{"compound": "orthorhombic Y4NiSe3", "space_group": "Cmmm, orthorhombic", "method": "r²SCAN", "shortest Y–Ni distance [Å]": 2.73, "shortest Y–Se distance [Å]": 2.88}
{"compound": "KCuAlF6", "space_group": "Pnma", "method": "r2SCAN+U", "average partial charge on potassium by Bader partitioning [e]": 0.92, "average partial charge on copper by Bader partitioning [e]": 1.47, "average partial charge on aluminum by Bader partitioning [e]": 2.64, "average partial charge on fluorine by Bader partitioning [e]": -0.84}
{"compound": "triclinic Mn12O7F17", "space_group": "P1, triclinic", "method": "r2SCAN+U", "rigidity modulus [GPa]": 38.7, "tensile modulus [GPa]": 103, "Poisson's ratio (μ)": 0.33, "D_calc [g/cm³]": 4.33, "K [GPa]": 100, "elastic anisotropy index Aᵁ": 0.97}
{"compound": "La4NS3Cl3", "space_group": "P63mc", "method": "r²SCAN", "elastic constant C11 [GPa]": 91.7, "elastic constant C12 [GPa]": 50.6, "elastic constant C13 [GPa]": 35.6, "elastic constant C33 [GPa]": 112, "elastic constant C44 [GPa]": 18.1}
{"compound": "La4P3", "space_group": "I-43d", "method": "r2SCAN+rVV10", "optical reflectivity R at 450 nm [%]": 30, "optical reflectivity R at 550 nm [%]": 29, "optical reflectivity R at 633 nm [%]": 36, "optical reflectivity R at 650 nm [%]": 36}
{"compound": "chalcopyrite ZnSnP2", "method": "r2SCAN shifted to the HSE06 gap", "refractive index at 589 nm (E ⊥ c)": 3.67, "refractive index n in the crystallographic c direction at λ = 589 nm": 3.65}
{"compound": "tetragonal RhPd2Ga3", "space_group": "P4/mmm, tetragonal", "method": "r²SCAN", "4d orbital population per Rh atom (occupied states)": 8.4, "centroid of the occupied Rh 4d PDOS (E_F = 0) [eV]": -3.12, "4d orbital population per Pd atom (occupied states)": 9.3, "centroid of the occupied Pd 4d PDOS (E_F = 0) [eV]": -3.77, "4s orbital population per Ga atom (occupied states)": 1.0, "centroid of the occupied Ga 4s PDOS (E_F = 0) [eV]": -7.74}
{"compound": "triclinic Tm2Si2O7", "space_group": "P-1, triclinic", "method": "r²SCAN", "shortest Si–O distance [Å]": 1.60, "shortest Tm–O distance [Å]": 2.16}
{"compound": "monoclinic NH4SbO2", "space_group": "P21/c, monoclinic", "method": "r2SCAN+rVV10", "energy above the convex hull [meV atom⁻¹]": 0.0, "atomization energy per atom [eV/atom]": 3.67, "D_calc [g/cm³]": 3.59, "DFT+SOC formation energy [eV/atom]": -0.838}
{"compound": "orthorhombic Ca2CoB10", "space_group": "Pbam, orthorhombic", "method": "r²SCAN", "Ca-3d N(E_F) per eV per Ca atom": 0.024, "Co-3d N(E_F) per eV per Co atom": 0.42, "B-2p N(E_F) per eV per B atom": 0.013}
{"compound": "hexagonal Zr6RuAs2", "space_group": "P-62m, hexagonal", "method": "r²SCAN", "abs(C_Q) for As [MHz]": 9.90, "max. NQR freq. (As) [MHz]": 4.95}
{"compound": "cubic SrW4O12", "space_group": "Im-3m, cubic", "method": "r2SCAN+U", "J_s [T]": 0.023, "DOS spin polarization at E_F [%]": 2}